{"compound": "a Ga dangling bond (backed by three N) with Ge in place of the Ga near the interface of SiO2 on the polar faces of Al0.25Ga0.75N", "system": "0.5 Å into the Al0.25Ga0.75N from interface 1, the metal face, (0001), of Al0.25Ga0.75N against SiO2", "method": "DFT-HSE06", "remark": "one site in one model; the defect moves or rebonds away from this site; a hybrid's energy for a metal is a doubtful reference; not checked against measurements", "passivation reaction energy (negative if exothermic) exchanging atoms with Ge and α-Ga (Fermi level at mid-gap of Al0.25Ga0.75N) [eV]": 0.88}
{"compound": "Ga dangling bond (backed by three As) with Ge in place of the Ga near the interface of Al2O3 on In0.5Ga0.5As(110)", "system": "0.8 Å into the In0.5Ga0.5As from interface 2, lower (110) face of In0.5Ga0.5As against Al2O3", "method": "HISS", "remark": "one site in one model; a hybrid's energy for a metal is a doubtful reference; not checked against measurements", "passivation reaction energy (negative if exothermic) exchanging atoms with Ge and α-Ga (Fermi level at mid-gap of In0.5Ga0.5As) [eV]": 1.26}